When Nb5Pt3 [P-4m2] is calculated with r2SCAN, the near-Fermi-level density of states (DOS, window half-width ≈ 0.2 eV) is 1.164 states/eV per atom.